DFT results

Ba$_2$SmReO$_6$ (Fm$\bar{3}$m, cubic) by r2SCAN → shear modulus G 61.3 GPa, modulus of elasticity 162 GPa, ν 0.32, calculated density 7.70 g/cm^3, K 151 GPa, universal anisotropic index 0.32
TiMoCu (P4/nmm, tetragonal) by r2SCAN → shear modulus G 86.9 GPa, modulus of elasticity 225 GPa, ν 0.30, calculated density 7.93 g/cm^3, K 183 GPa, universal anisotropic index 0.05
Ba$_3$Pt$_2$Zn$_2$As$_4$ (P$\bar{3}$m1, trigonal) by r2SCAN+rVV10 → shear modulus G 33.1 GPa, modulus of elasticity 85.9 GPa, ν 0.30, calculated density 7.49 g/cm^3, K 70.0 GPa, universal anisotropic index 0.29
CuCd(AsO$_4$)(OH) (Pnma, orthorhombic) by r2SCAN → shear modulus G 39.1 GPa, modulus of elasticity 104 GPa, ν 0.33, calculated density 5.57 g/cm^3, K 97.9 GPa, universal anisotropic index 0.35
Y$_2$Ni$_2$Pt (Immm, orthorhombic) by r2SCAN → shear modulus G 25.7 GPa, modulus of elasticity 72.0 GPa, ν 0.40, calculated density 8.98 g/cm^3, K 120 GPa, universal anisotropic index 1.9
Pd$_4$Sn$_3$Ge (Pm, monoclinic) by r2SCAN → shear modulus G 39.5 GPa, modulus of elasticity 106 GPa, ν 0.35, calculated density 9.50 g/cm^3, K 114 GPa, universal anisotropic index 2.5
Sr$_3$BiMnO$_6$ (P2$_1$/c, monoclinic) by r2SCAN+U → shear modulus G 52.4 GPa, modulus of elasticity 131 GPa, ν 0.25, calculated density 6.14 g/cm^3, K 85.3 GPa, universal anisotropic index 0.22
Ni$_6$GaSi (P4/mmm, tetragonal) by r2SCAN → shear modulus G 109 GPa, modulus of elasticity 280 GPa, ν 0.29, calculated density 8.70 g/cm^3, K 220 GPa, universal anisotropic index 0.42
B2 PbTe by r2SCAN+rVV10 → shear modulus G 12.8 GPa, modulus of elasticity 35.3 GPa, ν 0.37, calculated density 8.95 g/cm^3, K 46.5 GPa, universal anisotropic index 0.09 [experiment: bulk modulus 38.1 GPa (8-coordinate, high-pressure phase); PbTe (Fm-3m): shear modulus 22.6 GPa, Poisson's ratio 0.26, density 8.16 g/cm³ (given as specific gravity); PbTe (cubic, Fm-3m): Young's modulus 56 GPa (293 K, polycrystal average from single-crystal data)]
C$_6$H$_{20}$Br$_2$N$_2$O$_2$ (P$\bar{1}$, triclinic) by r2SCAN+rVV10 → shear modulus G 7.5 GPa, modulus of elasticity 19.6 GPa, ν 0.30, calculated density 1.84 g/cm^3, K 16.3 GPa, universal anisotropic index 0.82
BiVO3F (P21/c) by r2SCAN+U → shear modulus G 37.8 GPa, modulus of elasticity 94.7 GPa, ν 0.25, calculated density 6.56 g/cm^3, K 58.7 GPa, universal anisotropic index 0.86
ThAu$_2$In (Fm$\bar{3}$m, cubic) by r2SCAN → shear modulus G 21.4 GPa, modulus of elasticity 60.3 GPa, ν 0.41, calculated density 13.5 g/cm^3, K 111 GPa, universal anisotropic index 0.01
Sc2Cu3Au (P4mm) by r2SCAN → shear modulus G 46.0 GPa, modulus of elasticity 122 GPa, ν 0.33, calculated density 8.38 g/cm^3, K 116 GPa, universal anisotropic index 1.3
NaAl(SeO4)2 (C2/m) by r2SCAN → shear modulus G 35.4 GPa, modulus of elasticity 84.7 GPa, ν 0.20, calculated density 3.68 g/cm^3, K 34.8 GPa, universal anisotropic index 2.2
LaSeS (I4/mmm, tetragonal) by r2SCAN → shear modulus G 38.4 GPa, modulus of elasticity 99.0 GPa, ν 0.29, calculated density 5.71 g/cm^3, K 77.5 GPa, universal anisotropic index 0.21
C$_7$H$_7$NO$_6$Zn (C2/c, monoclinic) by r2SCAN+rVV10 → shear modulus G 17.6 GPa, modulus of elasticity 45.2 GPa, ν 0.28, calculated density 2.21 g/cm^3, K 23.5 GPa, universal anisotropic index 4.9